First-principles data

Formula & Space group & System & Method & Remark & Result \\
\hline
zinc-blende ZnS & F-43m & In substituting for Zn, 1 in 16 & DFT-LDA & - & total magnetic moment per cell 0.926 μB; highest spin moment of any atom 0.388 μB \\
cubic RbCdF3 & Pm-3m & neutral Cd vacancy, 40-atom cell & HSE06 hybrid DFT & doubtful & total magnetic moment per cell 2 μB \\